Ti2Cr2CN3 (space group R-3m), neutral Cr-on-Ti antisite, 32-atom cell by r2SCAN => average displacement of first-nearest-neighbor atoms away from the defect site -0.010 Å, max. displacement of host atoms 0.050 Å
ScCoCuIn (space group F-43m, #216), neutral copper monovacancy, 32-atom cell by r2SCAN => average displacement of first-nearest-neighbor atoms away from the defect site -0.066 Å, max. displacement of host atoms 0.116 Å
Y2Pd3CuGa4 (space group P-4m2), neutral Ga vacancy (site 1 of 3), 30-atom cell by r2SCAN => average displacement of first-nearest-neighbor atoms away from the defect site -0.313 Å, max. displacement of host atoms 0.317 Å
W2MoVSe8 (space group Pmm2, #25), neutral tungsten monovacancy (site 2 of 2), 24-atom cell by r²SCAN+rVV10 => average displacement of first-nearest-neighbor atoms away from the defect site 0.007 Å, max. displacement of host atoms 0.087 Å